DFT results

formula	space group	method	remark	energy relative to the ordered P-1 structure [meV/atom]
AuK4I2Cl	Cmmm, #65	PET-OMAD-S (machine-learned potential)	-	6.321
ZrCuF6	P21/c, #14	LDA (VWN)	doubtful: it includes the strain energy of another functional's geometry	98.89
MnFeCo3Ni2Pd	C2/m	HSE	doubtful: it includes the strain energy of another functional's geometry	-0.277
InPdF6	P21/c, #14	OFR2	doubtful: it includes the strain energy of another functional's geometry	-56.46